formula & system & method & remark & log10 of the equilibrium fractional coverage by the intact molecule at 250 °C, ignoring reactions \\
\hline
a-SiO$_2$ (4.1 OH/nm²) & (cyclopentadienyl)tris(dimethylamido)hafnium adsorbed on a full inhibitor layer of (dimethylamino)trimethylsilane (bound by SiMe3(NMe2) + H* → SiC3H9* + C2H7N; 2.8 per nm²), less one molecule per cell,, 10 Pa gas pressure, 1.45 nm² cell & transition-state theory on ωB97M-V//r²SCAN+rVV10 & not checked against measurements; one patch of a glass that a learned potential made; the slab has a lower form; with estimated vibrations & -7.9 \\